When a free-standing (110) film of 8 cation layers cut from monoclinic (P21/c) HfO2 (with 3 HCl taken up on each face per 38 Å² cell) is calculated with r2SCAN+rVV10 (remark: not checked against measurements), the mean bond length of Cl bound to 1 cation (at the surface) is 2.49 Å, the mean Bader charge of Cl bound to 1 cation (at the surface) is -0.66 e, the mean bond length of Cl bound to 2 cations (at the surface) is 2.56 Å, the mean Bader charge of Cl bound to 2 cations (at the surface) is -0.67 e, the mean bond length of O bound to 3 cations (at the surface) is 2.07 Å and the mean Bader charge of O bound to 3 cations (at the surface) is -1.29 e.